Within r2SCAN meta-GGA, a gallium substitutional on magnesium (Ga_Mg) in Mg6TiO8 in Fm-3m, cubic (16.7% Ga) (remark: doubtful) is found to have a net spin moment of the cell of 0.984 μB and a largest spin moment on one atom of 0.669 μB.
Within r2SCAN meta-GGA, ZrNiSi in Pnma is found to have a density of states within about 0.4 eV of the Fermi level of 0.428 states/eV per atom.
Within optPBE-vdW, Li substituting for Mg in antiperovskite MgCo3C in Pm-3m (1 in 8) is found to have a density of states within about 0.4 eV of the Fermi level of 0.935 states/eV per atom, a spin polarisation near the Fermi level of -28.02 % and a largest spin moment on one atom of 0.441 μB.
Within r2SCAN meta-GGA, Ta5VPt2 in P-4m2 is found to have a lattice constant a of 5.136 Å and a lattice constant c of 5.076 Å.